DFT results

formula  symmetry  method  remark  result
Al2PtTi3Hf3  Amm2  DFT-PBEsol  -  E_f -0.4 eV/atom
CoNiO2  Fd-3m  PW91  doubtful  theoretical band-gap energy 0.0 eV